Calculated properties

ordered Sr₀.₇₅Ca₀.₂₅SnO₃ (Pm), electrons in the conduction band; r²SCAN with spin–orbit coupling; 300 K Seebeck coefficient when doped to 1e+18 carriers per cubic centimeter: -370 μV/K; 300 K Seebeck coefficient when doped to 1e+19 carriers per cubic centimeter: -182 μV/K; 300 K Seebeck coefficient when doped to 1e+20 carriers per cubic centimeter: -54 μV/K
olivine-type LiScSiO₄, p-type conduction; r²SCAN with spin–orbit coupling; 300 K Seebeck coefficient when doped to 1e+18 carriers per cubic centimeter: 762 μV/K; 300 K Seebeck coefficient when doped to 1e+19 carriers per cubic centimeter: 563 μV/K; 300 K Seebeck coefficient when doped to 1e+20 carriers per cubic centimeter: 365 μV/K; 300 K Seebeck coefficient when doped to 1e+21 carriers per cubic centimeter: 166 μV/K